{"formula": "the reaction CH2CH(CH2)O* → CH2CH(CH)O* + H* on Rh(100)", "xc": "optB88-vdW//rev-vdW-DF2", "remark": "the same calculation in rev-vdW-DF2 missed its lab check", "forward barrier Ea,fwd, referenced to the adsorbed reactant [eV]": 0.75}
{"formula": "baddeleyite (zirconia)", "case": "titanium-yttrium pair (Ti_Zr–Y_Zr), lowest-energy structure taken separately for each charge", "xc": "HSE06", "remark": "the pair may not be bound; not checked against measurements", "Ω_rel for q = -2 with EF at the valence-band maximum [Å^3]": 4.6, "relaxation volume for q = -2, EF at the CBM [Å^3]": 5.8}
{"formula": "bare Re(0001)", "case": "ordered monolayer of the thiol C10H5F17S (R-SH → RS* + ½ H2, R = 1H,1H,2H,2H-perfluorodecyl), 2.54 molecules per nm², 1 per cell", "xc": "rev-vdW-DF2", "number of gauche defects in the tails [per cell]": 1, "⟨N_bonds⟩ (molecule–surface) [per molecule]": 3, "average S–Re bond length (molecule–surface) [Å]": 2.64}
{"formula": "β-Si3N4(0001) with 6.0 OH and 6.0 NH per nm², after adsorbing 0.7 HF per nm²", "case": "reaction HF(g) → HF(surface, split or whole), 1.50 nm² cell", "xc": "RPBE//r2SCAN+rVV10", "remark": "not checked against measurements; the starting surface has a lower form", "coverage-averaged reaction energy, 0 → this coverage [eV]": -0.70}